First-principles data

With GGA-PBEsol, we obtain for Pt substituting for Pd in Y3Ir2Pd [C2/m] (1 in 4) a DOS near EF (about ±0.4 eV) of 0.449 states/eV per atom.

Calculations on LiRhZn intermetallic [Pm] with r2SCAN meta-GGA yield a DOS near EF (about ±0.4 eV) of 0.541 states/eV per atom.

With GGA-PBEsol, we obtain for a neutral Ba monovacancy (VBa) (next to 1 Ag and 2 Au) in Ba8Au5Ag intermetallic [I-4] (supercell of 28 atoms) a DOS near EF (about ±0.4 eV) of 0.736 states/eV per atom.

Calculations on Nb3Ta [Fmmm] with r2SCAN meta-GGA yield a DOS near EF (about ±0.4 eV) of 1.365 states/eV per atom.

With DFT-LDA, we obtain for a neutral Ta vacancy (site 2 of 2) in Ta2W2SSe7 [P3m1] (48-atom cell) a DOS near EF (about ±0.4 eV) of 0.315 states/eV per atom.

With HSE06 hybrid DFT, we obtain for Zr4AlGe7 (zirconium aluminum germanide) [C2] a DOS near EF (about ±0.4 eV) of 0.185 states/eV per atom.

Calculations on Pb at the Ga position (PbGa) (site 2 of 3) in Y2PdAu3Ga4 intermetallic [C222] (1 in every 12 substituted) with r2SCAN+SOC yield a DOS near EF (about ±0.4 eV) of 0.444 states/eV per atom.

Calculations on Mo at the vanadium position (Mo(V)) in GaV2C MAX phase (1 in every 16 substituted) with GGA-PBEsol yield a DOS near EF (about ±0.4 eV) of 0.565 states/eV per atom.